r²SCAN on HSE06 geometries predicts that Li on Ga's site next to O on N's site in wurtzite GaN (P63mc) (charge +1, spin 1, about C1 symmetry, nucleus: Ga with 4 N at 1.92 to 1.95 Å, 1.95 Å from the atom with the most spin) (remark: the isotropic part lacks core polarization; in a test radical the isotropic part was over 25% off the all-electron value) has an A_iso(⁶⁹Ga) of -51.1 MHz and a ⁶⁹Ga anisotropic hyperfine parameter b (A∥ = a + 2b) of 0.99 MHz.
RPBE//rev-vdW-DF2 gives SiHCl3/Si-terminated TaSi2(10-12) with an F precoverage of 15.7 nm⁻² (simulation cell of 1.53 nm² in the surface plane) (remark: the same calculation in rev-vdW-DF2 missed its lab check on clean surfaces; the surface itself rearranges; the layer rearranges into a lower form than its reference; the layer has a lower arrangement that the search missed; the search may have missed a lower arrangement of the layer; may include a further rebuilding of the surface) an E_ads (negative if bound) of 0.17 eV.